First-principles data

| Compound | Case | Theory | Result |
|---|---|---|---|
| the transition state in the aqueous cleavage of the Mo-O bond of MoO2(OH)-OMoO2OH (a cluster model of MoO3) by OH⁻ | 6 further explicit waters, etchant at 1 mol/L, hydrolysis; at this point: Mo-O breaks | B3LYP-D4/C-PCM | internuclear distance of the scissile Mo–O bond to the leaving group 2.834 angstrom; imaginary-mode frequency ν_i (magnitude) 43 cm⁻¹ |
| gas-phase reaction MoO(OH)Cl3 + H2O → MoO(OH)2Cl2 + HCl | - | ωB97X-D3(BJ) | newly formed Mo–O bond distance in product 1 1.85 angstrom; BO_Mayer(Mo–O) of the new bond in product 1 1.11; net atomic charge of Mo in the first product by Hirshfeld partitioning 0.92 e; length of the newly formed H–Cl bond in the second product 1.28 angstrom; H–Cl Mayer bond order in the second product (new bond) 0.99 |
| the first transition state in the aqueous cleavage of the Mo-O bond of MoO2(OH)-OMoO2OH (a cluster model of MoO3) by oxalic acid | 3 further explicit waters, etchant at 1 mol/L, a path on which the metal first binds the new group; at this point: Mo-O forms | B3LYP-D4/C-PCM | internuclear distance of the scissile Mo–O bond to the leaving group 1.902 angstrom; imaginary-mode frequency ν_i (magnitude) 78 cm⁻¹; d(Mo–O) of the forming bond 3.179 angstrom; angle between the forming bond and the leaving-group bond 74 deg |
| second transition state of F⁻ attack on the MoO3 model cluster MoO2(OH)-OMoO2OH in aqueous solution (Mo–O cleavage pathway) | 4 further explicit waters, etchant at 1 mol/L, a path on which the metal first binds the new group; at this point: Mo-O breaks and H transfer | B3LYP-D4/C-PCM | internuclear distance of the scissile Mo–O bond to the leaving group 2.695 angstrom; imaginary-mode frequency ν_i (magnitude) 659 cm⁻¹ |
| transition state of the gas-phase ligand exchange MoO2(acac)2 + SiH2I2 → MoO2(acac)I + SiH2IOC(CH3)(CHC(CH3)(O)) | singlet path; acac: acetylacetonate | ωB97X-D3(BJ) | Mo···O separation in the bond undergoing cleavage 1.99 angstrom; Mayer bond order for the Mo-O bond being cleaved 0.57; Si···I separation in the bond undergoing cleavage 2.77 angstrom; Mayer bond order for the Si-I bond being cleaved 0.66; bond-forming Mo···I distance 3.94 angstrom; BO_Mayer(Mo–I) of the forming bond 0.11 |
| second reaction intermediate (IM2) in the aqueous-phase Mo–O scission of the MoO3 model cluster MoO2(OH)-OMoO2OH by HF | 6 further explicit waters, etchant at 1 mol/L, a path on which the metal first binds the new group; at this point: with the bond whole and a new group other than water on the metal | B3LYP-D4/C-PCM | internuclear distance of the scissile Mo–O bond to the leaving group 1.950 angstrom; new-bond length d(Mo–F) 1.919 angstrom; angle between the newly bound group and the leaving group at the reaction center 152 deg |
| gas-phase reaction Mo(CH3O)F5 + CH3OH → Mo(CH3O)2F4 + HF | - | ωB97X-D3(BJ) | newly formed Mo–O bond distance in product 1 1.81 angstrom; BO_Mayer(Mo–O) of the new bond in product 1 1.14; net atomic charge of Mo in the first product by Hirshfeld partitioning 1.05 e; length of the newly formed H–F bond in the second product 0.93 angstrom; H–F Mayer bond order in the second product (new bond) 0.97 |